Simulation summary

crystal & space group & case & theory & mean distance to the nearest neighbour [Å] & distance between the film's outermost nuclei [Å] & shortest distance between two atoms [Å] \\
\hline
titanium iridium oxide (TiIrO4) & Cmmm, orthorhombic & (010)-oriented surface, 6.4 Å film & GGA-PBEsol & 1.902 & 5.885 & 1.806 \\